{"compound": "Rb4KTlCd2Ga2Se8", "space_group": "P1", "method": "DFT-HSE06", "E_form [eV/atom]": -1.04}
{"compound": "GaAl2Sb3", "space_group": "Cc", "method": "r2SCAN+rVV10", "E_form [eV/atom]": -0.22}
{"compound": "CsScTe2", "space_group": "R-3m", "method": "r2SCAN+rVV10", "E_form [eV/atom]": -1.48}
{"compound": "MgOsSe4", "space_group": "Pna21", "method": "DFT-r2SCAN", "E_form [eV/atom]": -0.53}